{"compound": "tetragonal AlFe5V4", "space_group": "P4/mmm, no. 123", "method": "PET-OMat-S (machine-learned potential)", "shear modulus (Hill average) [GPa]": 75.01, "Young's modulus (Hill average) [GPa]": 199.3, "elastic constant C11 [GPa]": 267.3, "elastic constant C12 [GPa]": 153.0, "elastic constant C13 [GPa]": 156.7, "elastic constant C33 [GPa]": 273.4}
{"compound": "tetragonal RuNb8", "space_group": "I4/mmm, no. 139", "method": "PET-OMat-S (machine-learned potential)", "shear modulus (Hill average) [GPa]": 37.60, "Young's modulus (Hill average) [GPa]": 105.7, "elastic constant C11 [GPa]": 276.8, "elastic constant C12 [GPa]": 139.8, "elastic constant C13 [GPa]": 142.7, "elastic constant C33 [GPa]": 277.9}
{"compound": "W2Mo9", "space_group": "C2/m", "method": "EAM (force field)", "shear modulus (Hill average) [GPa]": 129.0, "Young's modulus (Hill average) [GPa]": 335.9, "Poisson's ratio (Hill average)": 0.302, "longitudinal speed of sound in a polycrystal [km/s]": 6.202, "transverse speed of sound in a polycrystal [km/s]": 3.303, "elastic Debye temperature [K]": 438.6}
{"compound": "hexagonal Ag2Ba", "space_group": "P6/mmm, no. 191", "method": "PET-MAD-S 1.6 (machine-learned potential)", "shear modulus (Hill average) [GPa]": 16.18, "Young's modulus (Hill average) [GPa]": 43.06, "elastic constant C11 [GPa]": 74.83, "elastic constant C12 [GPa]": 44.01, "elastic constant C13 [GPa]": 28.35, "elastic constant C33 [GPa]": 48.22}
{"compound": "monoclinic Au6RhZr2", "space_group": "C2/m, no. 12", "method": "PET-OMat-S (machine-learned potential)", "shear modulus (Hill average) [GPa]": 42.47, "Young's modulus (Hill average) [GPa]": 115.9, "Poisson's ratio (Hill average)": 0.365, "longitudinal speed of sound in a polycrystal [km/s]": 3.662, "transverse speed of sound in a polycrystal [km/s]": 1.688, "elastic Debye temperature [K]": 215.4}
{"compound": "rhombohedral ordered InAs0.4Sb0.6", "space_group": "R-3m, no. 166", "method": "MACE-MPA-0 (machine-learned potential)", "shear modulus (Hill average) [GPa]": 18.93, "Young's modulus (Hill average) [GPa]": 50.40, "elastic constant C11 [GPa]": 74.79, "elastic constant C12 [GPa]": 34.97, "elastic constant C13 [GPa]": 41.48, "elastic constant C33 [GPa]": 63.63}
{"compound": "monoclinic CdLi2SiTe3Se", "space_group": "Cm, no. 8", "method": "DFT-r2SCAN", "shear modulus (Hill average) [GPa]": 13.62, "Young's modulus (Hill average) [GPa]": 35.70, "energy of mixing from Li2CdSiSe4 and Li2CdSiTe4 in the I-42m structure [meV/atom]": 5.924, "Poisson's ratio (Hill average)": 0.311, "longitudinal speed of sound in a polycrystal [km/s]": 3.340, "transverse speed of sound in a polycrystal [km/s]": 1.750}
{"compound": "hexagonal GaLa6Sb2", "space_group": "P-62m, no. 189", "method": "SevenNet-l3i5 (machine-learned potential)", "shear modulus (Hill average) [GPa]": 13.76, "Young's modulus (Hill average) [GPa]": 38.22, "elastic constant C11 [GPa]": 74.14, "elastic constant C12 [GPa]": 50.60, "elastic constant C13 [GPa]": 48.08, "elastic constant C33 [GPa]": 72.03}